Calculated properties

hexagonal boron nitride [P63mc], inversion domain boundary of the type IDB* on (10-10), repeated every 31 Å; HSE06 on r2SCAN geometries (remark: not checked against measurements); calculated band gap narrowing: 0.009 eV; valence band edge relative to the perfect crystal's: 0.005 eV; conduction band edge relative to the perfect crystal's: -0.004 eV; calculated band gap without the fault: 6.521 eV
cubic cadmium selenide [F-43m], inclusion of four hexagonally stacked layers on (111), both faces together, repeated every 57 Å; HSE06 on r2SCAN geometries (remark: not checked against measurements; a shift away from the gap comes only from the repetition); calculated band gap narrowing: 0.000 eV; valence band edge relative to the perfect crystal's: 0.012 eV; conduction band edge relative to the perfect crystal's: 0.012 eV
hexagonal silicon [P63/mmc], I2 stacking fault on (0001), repeated every 51 Å; HSE06 on r2SCAN geometries (remark: a shift away from the gap comes only from the repetition); calculated band gap narrowing: -0.019 eV; valence band edge relative to the perfect crystal's: -0.019 eV; conduction band edge relative to the perfect crystal's: 0.001 eV
cubic boron arsenide [F-43m], coherent twin boundary on (111), a rotation twin, repeated every 36 Å; HSE06 on r2SCAN geometries (remark: not checked against measurements; a shift away from the gap comes only from the repetition); calculated band gap narrowing: -0.026 eV; valence band edge relative to the perfect crystal's: 0.020 eV; conduction band edge relative to the perfect crystal's: 0.047 eV
cubic lead sulfide [Fm-3m], coherent twin boundary through the cations on (111), repeated every 31 Å; r2SCAN (remark: not checked against measurements; a shift away from the gap comes only from the repetition); calculated band gap narrowing: -0.011 eV; valence band edge relative to the perfect crystal's: -0.044 eV; conduction band edge relative to the perfect crystal's: -0.032 eV
cubic cadmium sulfide [F-43m], shifted antiphase boundary on (110), after sliding sideways from the ideal structure, repeated every 30 Å; TASK on r2SCAN geometries (remark: not checked against measurements; a shift away from the gap comes only from the repetition); calculated band gap narrowing: 0.068 eV; valence band edge relative to the perfect crystal's: 0.116 eV; conduction band edge relative to the perfect crystal's: 0.048 eV
cubic beryllium selenide [F-43m], inclusion of four hexagonally stacked layers on (111), both faces together, repeated every 57 Å; r2SCAN (remark: not checked against measurements; a shift away from the gap comes only from the repetition); calculated band gap narrowing: 0.000 eV; valence band edge relative to the perfect crystal's: 0.037 eV; conduction band edge relative to the perfect crystal's: 0.037 eV
hexagonal indium arsenide [P63mc], I2 stacking fault on (0001), repeated every 50 Å; HSE06 on r2SCAN geometries (remark: a shift away from the gap comes only from the repetition); calculated band gap narrowing: 0.007 eV; valence band edge relative to the perfect crystal's: -0.005 eV; conduction band edge relative to the perfect crystal's: -0.013 eV
cubic zinc selenide [F-43m], antiphase boundary on (110), after sliding sideways from the ideal structure, repeated every 30 Å; HSE06 on r2SCAN geometries (remark: not checked against measurements); calculated band gap narrowing: 1.190 eV; valence band edge relative to the perfect crystal's: 0.840 eV; conduction band edge relative to the perfect crystal's: -0.350 eV; calculated band gap without the fault: 2.420 eV
hexagonal aluminum nitride [P63mc], prismatic stacking fault on (11-20), with a shift of 1/2[1-101], repeated every 30 Å; r2SCAN (remark: not checked against measurements; a shift away from the gap comes only from the repetition); calculated band gap narrowing: 0.220 eV; valence band edge relative to the perfect crystal's: -0.001 eV; conduction band edge relative to the perfect crystal's: -0.222 eV
cubic zinc telluride [F-43m], intrinsic stacking fault on (111), under 3% tensile strain along the plane's normal, counting the work against that constant stress, repeated every 51 Å; r2SCAN (remark: not checked against measurements; a shift away from the gap comes only from the repetition); calculated band gap narrowing: 0.001 eV; valence band edge relative to the perfect crystal's: 0.007 eV; conduction band edge relative to the perfect crystal's: 0.006 eV
cubic cadmium telluride [F-43m], intrinsic stacking fault on (111), repeated every 53 Å; TASK on r2SCAN geometries (remark: not checked against measurements; a shift away from the gap comes only from the repetition); calculated band gap narrowing: -0.005 eV; valence band edge relative to the perfect crystal's: 0.003 eV; conduction band edge relative to the perfect crystal's: 0.008 eV